Formula	System	Method	Remark	Result
aqueous cleavage of the Si-C bond of SiF3-CH2SiH3 (a cluster model of SiC or SiCO) by HF with H3O⁺	3 further explicit waters, etchant at 1 mol/L, its parts already together, associative path	PBE0-D3(BJ)/SMD//B3LYP-D4	this method missed its lab check; the change with temperature is unreliable	log₁₀(k_TST/s⁻¹) per bond (80 °C, [preassociated etchant] = 1 M) -11.2
the aqueous cleavage of the Ta-O bond of TaO(OH)2-OTaO(OH)2 (a cluster model of Ta2O5) by OH⁻	no further explicit waters, etchant at 1 mol/L, hydrolysis	PBE0-D3(BJ)/SMD//B3LYP-D4	this method missed its lab check; the change with temperature is unreliable; rough, as its top isn't a saddle; the metal has fewer neighbors than in many solids, so may react far more easily than its film; the metal may hold too few waters; with so few waters the barrier may be far off; ωB97M-V's barriers on metals are below measured ones; forms with a further bridge, which can be much lower, were left out	log10 of the reaction rate per bond in 1/s from the Eyring equation at 80 °C with 1 M etchant 3.5
MoO2(OH)–OMoO2OH + H3O⁺(aq) (Mo–O acid hydrolysis, MoO3 cluster model)	no further explicit waters, etchant at 1 mol/L, hydrolysis	r2SCAN-D4/SMD//B3LYP-D4	this method missed its lab check; the change with temperature is unreliable; rough, as its top isn't a saddle; the metal has fewer neighbors than in many solids, so may react far more easily than its film; the metal may hold too few waters; with so few waters the barrier may be far off; ωB97M-V's barriers on metals are below measured ones; forms with a further bridge, which can be much lower, were left out	log10 of the reaction rate per bond in 1/s from the Eyring equation at 80 °C with 1 M etchant 4.8; log10 of the reaction rate per bond in 1/s from the Eyring equation at 160 °C with 1 M etchant 5.0
HCl-mediated Al–Sb bond scission in the AlSb model cluster Al(OH)2(H2O)-SbH2 in water	3 further explicit waters, etchant at 1 mol/L, its parts already together, a path on which the metal first binds the new group	PBE0-D3(BJ)/SMD//B3LYP-D4	this method missed its lab check; the change with temperature is unreliable; the metal has fewer neighbors than in many solids, so may react far more easily than its film; the metal may hold too few waters; ωB97M-V's barriers on metals are below measured ones	log₁₀(k_TST/s⁻¹) per bond (80 °C, [preassociated etchant] = 1 M) 6.3
the aqueous cleavage of the Si-Ge bond of Si(OH)F2-GeH3 (a cluster model of SiGe) by F⁻	3 further explicit waters, etchant at 1 mol/L, associative path	DLPNO-CCSD(T)/CBS//B3LYP-D4 plus ωB97M-V/SMD solvation	this method missed its lab check; the change with temperature is unreliable; ωB97M-V's barriers for Ge and SiGe are far above those from measured etch rates	log10 of the reaction rate per bond in 1/s from the Eyring equation at 80 °C with 1 M etchant 5.3
wet chemical oxidation of the Si-Ge bond in SiGe (cluster model Si(OH)3-GeH3) by ClO⁻ in water	3 further explicit waters, etchant at 1 mol/L, one-step oxidation	ωB97M-V/C-PCM//B3LYP-D4	this method missed its lab check; the change with temperature is unreliable; only the oxidant's O transfer was searched, and its Cl transfer may be much faster; ωB97M-V's barriers for Ge and SiGe are far above those from measured etch rates	log10 of the reaction rate per bond in 1/s from the Eyring equation at 80 °C with 1 M etchant 5.6
wet-etch cleavage of the Hf–O bond of Hf(OH)3–OAl(OH)2(H2O) (doped/mixed HfO2 cluster model) by OH⁻(aq)	3 further explicit waters, etchant at 1 mol/L, hydrolysis	ωB97M-V/SMD//B3LYP-D4	this method missed its lab check; the metal has fewer neighbors than in many solids, so may react far more easily than its film; the metal may hold too few waters; ωB97M-V's barriers on metals are below measured ones; forms with a further bridge, which can be much lower, were left out	log10 of the reaction rate per bond in 1/s from the Eyring equation at 25 °C with 1 M etchant 5.2
F⁻-mediated splitting of In(OH)2(H2O)-NHIn(OH)2(H2O) (InN model cluster) at its In–N bond under aqueous conditions	3 further explicit waters, etchant at 1 mol/L, a path on which the metal first binds the new group	LC-ωPBE-D3(BJ)/SMD//B3LYP-D4	this method missed its lab check; the change with temperature is unreliable; the metal has fewer neighbors than in many solids, so may react far more easily than its film; the metal may hold too few waters; ωB97M-V's barriers on metals are below measured ones; forms with a further bridge, which can be much lower, were left out	log10 of the reaction rate per bond in 1/s from the Eyring equation at 80 °C with 1 M etchant 3.1
aqueous Zr(OH)F2-OZr(OH)3 + OH⁻ reaction (Zr–O cleavage, ZrO2 cluster model)	3 further explicit waters, etchant at 1 mol/L, hydrolysis	LC-ωPBE-D3(BJ)/SMD//B3LYP-D4	this method missed its lab check; the change with temperature is unreliable; the metal has fewer neighbors than in many solids, so may react far more easily than its film; the metal may hold too few waters; ωB97M-V's barriers on metals are below measured ones; forms with a further bridge, which can be much lower, were left out	log10 of the reaction rate per bond in 1/s from the Eyring equation at 80 °C with 1 M etchant 3.5
rupture of the Si–F bond on acid (H3O⁺) hydrolysis of Si(OH)3-F in water	6 further explicit waters, etchant at 1 mol/L, associative path	LC-ωPBE-D3(BJ)/SMD//B3LYP-D4	this method missed its lab check; the change with temperature is unreliable; probably too high, as the hydronium must stay beside the bond	log10 of the reaction rate per bond in 1/s from the Eyring equation at 80 °C with 1 M etchant -0.3; log10 of the reaction rate per bond in 1/s from the Eyring equation at 160 °C with 1 M etchant 0.0
aqueous GeH2F-SiH3 + HF2⁻ reaction (Ge–Si cleavage, SiGe cluster model)	3 further explicit waters, etchant at 1 mol/L, associative path	LC-ωPBE-D3(BJ)/SMD//B3LYP-D4	this method missed its lab check; the change with temperature is unreliable; rough, as its top isn't a saddle; ωB97M-V's barriers for Ge and SiGe are far above those from measured etch rates	log10 of the reaction rate per bond in 1/s from the Eyring equation at 80 °C with 1 M etchant -13.3
aqueous-phase Si–N bond breaking by H3PO4 in silicon nitride modeled by the Si(OH)3-NH2 cluster	no further explicit waters, etchant at 1 mol/L, associative path	LC-ωPBE-D3(BJ)/SMD//B3LYP-D4	this method missed its lab check; the change with temperature is unreliable; ωB97M-V's Si-N barriers are far below those from measured etch rates	log10 of the reaction rate per bond in 1/s from the Eyring equation at 80 °C with 1 M etchant 8.9; log10 of the reaction rate per bond in 1/s from the Eyring equation at 160 °C with 1 M etchant 10.0